First-principles data

Task: estimate the WC result for cubic NbRhSi in F-43m, #216.
Answer: formation energy -0.66 eV per atom

Q: What does PET-MAD-S 1.6 (machine-learned potential) give for monoclinic CaSF in C2/m, #12?
A: The volume per atom is 17.8 Å3/atom.

Q: What does HSE06+D3(BJ) give for PbCdBr2I2 in C2/m?
A: The lowest ω_opt(Γ) (< 0 if imaginary) is 31.69 cm⁻¹.

Q: What does SevenNet-l3i5 (machine-learned potential) give for monoclinic ordered Cu2ZnSi0.5Ge0.5S4 in Pm, #6 (on the lattice of Cu4Cd2SiGeS8)?
A: The lowest ω_opt(Γ) (< 0 if imaginary) is 59.62 cm⁻¹.